DFT results

Calculations on L21 Ni<sub>2</sub>HfAl with r²SCAN yield a magnetic moment of 0.0 μB per atom. With r²SCAN, we obtain for CuGa3As2Te2 (P-4m2) a magnetic moment of 0.0 μB per atom.